Computed values

## MoI2/Mo(111)
r²SCAN+rVV10//rev-vdW-DF2 results
remark: the same calculation in rev-vdW-DF2 missed its lab check
ΔEf (vs. Mo(s), HI(g), H2(g)): -5.48 eV

## zincblende silicon carbide, La substituting for C, under the most favourable growth conditions for the dopant, Δμ_La = -1.03 eV and Δμ_C = -0.01 eV relative to the elemental phases
r²SCAN with HSE06 band edges results
remark: not converged with the cell's size; an unsure finite-size correction; not checked against measurements
charge-state +4 formation energy (EF at the VB maximum): 7.60 eV
charge-state +3 formation energy (EF at the VB maximum): 8.06 eV
charge-state +2 formation energy (EF at the VB maximum): 9.07 eV
formation energy for EF in the middle of the band gap: 11.30 eV

## atomic F adsorbed on GaN(0001), with H on three in four of the top Ga atoms, coverage 0.95 per nm², reacted: on 1 Ga, H2 came loose from the slab, and in the surface 2 Ga-H bonds opened and 1 H-H bond formed
r²SCAN+rVV10 results
remark: not checked against measurements; the slab has an unscreened polarization field; other products may be lower
reactive chemisorption energy, gas-phase reference (negative = exothermic): -3.47 eV

## amorphous indium gallium zinc oxide with an atomic ratio of In:Ga:Zn = 1:3:6, O atom (bonded to 3 Ga; 3.34 Å from the defect) at interstitial H (charge +1; as a hydroxyl; nearest metals Zn at 2.4 Å, Ga at 2.4 Å, Ga at 2.5 Å, Ga at 2.5 Å and Zn at 2.6 Å)
LAK on r²SCAN geometries results
remark: such values missed their lab check; a learned potential made the glass; includes a lasting rearrangement of the glass
¹⁷O QCC (C_Q): 5.72 MHz

## CH3C(O)CHCHCHCH* + O* → CH2C(O)CHCHCHCH* + OH* on Ir(211)
harmonic transition-state theory on r²SCAN+rVV10//rev-vdW-DF2 results
remark: the same calculation in rev-vdW-DF2 missed its lab check on barriers; the barrier may be too low, as DFT didn't follow the whole path
lg(kf/s⁻¹) at 200 °C, site-normalised, unit coverages: 0.5
lg(kf/s⁻¹) at 300 °C, site-normalised, unit coverages: 2.6
lg(kf/s⁻¹) at 400 °C, site-normalised, unit coverages: 4.1
log10 kb (s⁻¹ per site, unit coverages) at 300 °C: -1.5

## tetragonal Ta2Se8I (I422), after r2SCAN structural relaxation
LAK + Boltzmann transport with a constant mean free path results
remark: not checked against measurements; without dispersion, so weakly bound layers or chains may lie too far apart
transverse Lorentz-force magnetoresistance Δρ/ρ (mean over three axes, B × MFP = 100 T nm): 4.6 %
transverse Lorentz-force magnetoresistance Δρ/ρ (mean over three axes, B × MFP = 1000 T nm): 48 %
orbital magnetoresistance with field parallel to current (average of three axes, B times mean free path = 100 T nm): 3.9 %
orbital magnetoresistance with field parallel to current (average of three axes, B times mean free path = 1000 T nm): 54 %

## gaseous GeCl3(OPh), name: trichloro(phenoxy)germane
r²SCAN-D4//ωB97X-D3(BJ) results
remark: not checked against measurements
ionisation energy (vertical): 8.88 eV
adiabatic ionization potential: 8.22 eV
EA (vertical): 0.55 eV
AEA: 1.98 eV
E(neutral) − E(anion) at the anion's equilibrium geometry: 3.38 eV

## trisilylamine adsorbed on fluorinated monoclinic HfO2(-111), with 18.3 F per nm², molecular adsorption, coverage 0.76 nm⁻²
r²SCAN+rVV10 results
remark: the surface is metastable, as it has a lower form; a bond of the surface opens
adsorption-induced deformation energy of the surface: 0.27 eV
ΔE_def of the adsorbate: 0.12 eV
interaction energy of adsorbate and substrate frozen in their adsorbed geometries: -1.07 eV
nonlocal correlation contribution to the adsorption energy (dispersion): -0.40 eV

## the gas-phase reaction Ru(EtCp)Me(CO)2 + NH3 → Ru(EtCp)(NH2)(CO)2 + CH4
ωB97M-V//PBE0-D3(BJ) results
remark: not checked against measurements; the barrier from the reactants' complex may be much higher
enthalpy of activation at 298 K (one step, relative to separated reactants): 243.8 kJ/mol
Gibbs free energy of activation at 298 K and 1 bar (one step, relative to separated reactants): 286 kJ/mol
Gibbs free energy of activation at 500 K and 1 bar (one step, relative to separated reactants): 316 kJ/mol
Gibbs free energy of activation at 700 K and 1 bar (one step, relative to separated reactants): 345 kJ/mol

## electron-impact ion-pair formation from gas-phase C3F6 giving rearranged CF3CCF2⁺ and F⁻, parent molecule: hexafluoropropene
ωB97M-V//ωB97X-D3(BJ) results
remark: not checked against measurements
thermodynamic threshold energy at 0 K: 9.45 eV

## gaseous MoO2(acac), name: (acetylacetonato)dioxomolybdenum
r²SCAN-D4//ωB97X-D3(BJ) results
remark: not checked against measurements
ionisation energy (vertical): 7.36 eV
adiabatic ionization potential: 6.92 eV
EA (vertical): 1.22 eV

## polar o-Hf0.5Zr0.5O2 with 6.25% of the cations replaced by C, 0 GPa, Hf15Zr15C2O64 quasirandom supercell, single configuration
r²SCAN+rVV10 results
ECN(O): 3.1
average bond distance of O to its bonded neighbors: 2.049 Å

## amorphous InZnO_x (In/Zn = 1/5), O atom (bonded to 2 In and 2 Zn at 1.96 to 2.18 Å), non-defective cell, melt-quench realization 1
r2SCAN meta-GGA results
remark: such values missed their lab check; a learned potential made the glass
¹⁷O QCC (C_Q): 1.62 MHz
ηQ: 0.87

## amorphous InGaZnO4 cooled from the melt at 3 K/ps, O atom (bonded to 1 In and 2 Ga; to 3 Ga without the defect; 3.50 Å from the defect) at an O vacancy (charge 0; the missing O was bonded to 3 Ga; nearest metals Ga at 1.7 Å, Ga at 1.9 Å, Ga at 2.4 Å, Ga at 2.8 Å and Zn at 3.3 Å)
r2SCAN meta-GGA results
remark: not checked against measurements; a learned potential made the glass; with the core hole its sign may differ
ΔEB(O 1s, initial state) with respect to the pristine-film O average: -0.14 eV
O 1s binding energy shift in the initial-state approximation, relative to the same atom without the defect: -0.35 eV

## wurtzite Al0.67Sc0.33N with Mg on 8.33% of the cation sites and Ti on 8.33% of the cation sites, stress-free, one quasi-random Al24Sc16Ti4Mg4N48 cell, single domain
HSE06 hybrid DFT results
remark: not checked against measurements
stress-form piezoelectric constant (e31): -0.70 C/m²
stress-form piezoelectric constant (e15): -0.16 C/m²
thin-film piezoelectric stress constant e31,f (clamped): -3.63 C/m²

## Si adatom on a FeB-type HfSi(100) surface whose outermost layer is silicon, bulk-terminated, minimum-surface-energy termination
DFT (PBEsol) results
remark: not checked against measurements; this ideal face wouldn't be stable in equilibrium
effective formation energy at 300 °C relative to the stoichiometric bulk crystal: -0.28 eV

## H2O2 on clean C54-TiSi2(001), molecular adsorption, coverage 0.64 nm⁻²
r²SCAN+rVV10 results
remark: the thin slab distorts; the surface is metastable, as it has a lower form; at best metastable, as a reacted form is lower in r2SCAN+rVV10
shortest bond from adsorbate O to surface Ti: 2.14 Å
largest change in O-O bond length on adsorption: 0.040 Å
largest adsorption-induced change in O-H bond length: 0.018 Å

## Cl + Tc system (two neutral atoms in free space), CM-frame energies, classical scattering off the repulsive wall of the lowest electronic state found
scalar-relativistic ωB97M-V results
remark: not checked against measurements
momentum transfer cross-section σmt at a collision energy of 100 eV: 3.82 Å²
momentum transfer cross-section σmt at a collision energy of 300 eV: 2.38 Å²
momentum transfer cross-section σmt at a collision energy of 1000 eV: 1.23 Å²
momentum transfer cross-section σmt at a collision energy of 3000 eV: 0.594 Å²

## polar orthorhombic (Pca21) ZrO2 with Sc on 6.25% of the cation sites and compensating vacancies on 1.56% of the O sites, stress-free, one quasi-random Zr30Sc2O63 cell
r²SCAN+rVV10 results
average Born effective charge of Sc: 3.95 e
average Born effective charge of Zr: 5.35 e
average Born effective charge of O: -2.67 e

## O2 adsorbed on bare W(110), coverage 0.88 per nm², intact
rev-vdW-DF2 results
remark: at best metastable, as a reacted form is lower in r2SCAN+rVV10
shortest bond from adsorbate O to surface W: 1.83 Å

## amorphous GaZnO_x (Ga/Zn = 1/5), O atom (bonded to 4 Zn at 1.93 to 2.08 Å), non-defective cell, melt-quench realization 2
r2SCAN meta-GGA results
remark: such values missed their lab check; a learned potential made the glass
¹⁷O QCC (C_Q): -2.03 MHz
ηQ: 0.87

## gas-phase reaction AlH2(acac) → AlH(acac) + H, acac: acetylacetonate
ωB97M-V//PBE0-D3(BJ) results
remark: not checked against measurements
ΔH_rxn at 298 K: 344.6 kJ/mol

## splitting of [BF(OH)2-OH]⁻ at its B-O bond by HF with water as the solvent, 3 additional explicit H₂O, etchant at 1 mol L⁻¹, alternative pathway (direct, no adduct) rather than the lowest found
LC-ωPBE-D3(BJ)/SMD//B3LYP-D4 results
remark: this method missed its lab check
activation free energy at 25 °C (largest rise from the reactants or any earlier minimum): 72.3 kJ/mol

## A15 Mo3Sn (Pm-3n), (001) single crystal, transport along [100], fully diffuse surface scattering (p = 0)
r²SCAN + a Boltzmann size-effect model results
remark: not checked against measurements; its bulk resistivity comes from a calculation that missed its lab check
square-wire resistivity at 295 K and 5 nm linewidth: 37.5 μΩ·cm
square-wire resistivity at 295 K and 10 nm linewidth: 27.2 μΩ·cm
square-wire resistivity at 295 K and 20 nm linewidth: 22.1 μΩ·cm

## barium-doped ZrO2, monoclinic P21/c polymorph, 3.12% cation-site substitution, 1.56% of O sites vacant as compensation, εxx = εyy = -2% referred to the polar phase's (001) plane, this phase's own lowest-energy orientation, one SQS realization, Zr31BaO63
r²SCAN+rVV10 results
ECN(Ba): 5.9
average bond distance of Ba to its bonded neighbors: 2.548 Å
ECN(Zr): 6.5
average bond distance of Zr to its bonded neighbors: 2.122 Å
ECN(O): 3.3
average bond distance of O to its bonded neighbors: 2.122 Å

## methylated a-SiO2 (SiOCH model) with 2.8 Si-CH3 and 1.4 OH per nm², reaction O-H* + Ru(EtCp)2 → O-Ru(EtCp)* + EtCpH (Ru(EtCp)2 = bis(ethylcyclopentadienyl)ruthenium) at a full inhibitor layer of (dimethylamino)dimethyl(3,3,3-trifluoropropyl)silane (bound by SiMe2(C2H4CF3)(NMe2) + H* → SiC5H10F3* + C2H7N; 0.7 per nm²), 1.45 nm² supercell
optB88-vdW//r²SCAN+rVV10 results
remark: not checked against measurements; includes a rearrangement of the surface; one patch of a glass that a learned potential made; the slab may have a lower form
ΔE_rxn (separated reactants → adsorbed products): 0.58 eV
reaction energy from the separated reactants to the separated products: 2.13 eV

## tetragonal molybdenum disilicide (I4/mmm), C11b-type structure, fully relaxed shear deformation in the (001)[100] system
r2SCAN meta-GGA results
Cauchy shear stress at 28% shear strain: 30.4 GPa

## substitutional gallium on an tantalum site in a-TaN, averaged over sites
r2SCAN meta-GGA results
remark: not checked against measurements; a learned potential made the glass
site-substitution energy against elemental bulk Ga and Ta: 2.08 eV

## O on Se's site beside a vacancy of Se across the layer in free-standing monolayer 2H-WSe2
rev-vdW-DF2 results
remark: a lower bound, as the guest's own compounds aren't counted; not checked against measurements
E_form of the neutral defect, W-rich, O reference: O2 gas: -0.82 eV
E_form of the neutral defect, Se-rich, O reference: O2 gas: 0.66 eV

## gaseous Zn(NHMe), name: (methylamido)zinc
B2GP-PLYP-D3(BJ)//ωB97X-D3(BJ) results
remark: not checked against measurements; a ground state's spin is unsure; the ion is at best metastable
adiabatic ionization potential: 7.63 eV

## Al3Cu2 (P-3m1), off-center Cl on Al's site, the 1a Al site
PBEsol + defect scattering theory results
remark: not checked against measurements
orientationally averaged specific residual resistivity (dilute limit): 29.1 μΩ cm per at.%

## reaction Al(CH3CH(CH2)CH3)3* → Al(CH3CH(CH2)CH3)2* + CH3CH(CH2)CH3* on Al-terminated θ-CuAl2(001)
rev-vdW-DF2 results
remark: this method missed its lab check; no saddle, as the path falls straight to the products
Ea along the proposed path (from the adsorbed reactant): 0.14 eV
apparent activation energy along the proposed path, relative to the reactant in the gas phase: -1.18 eV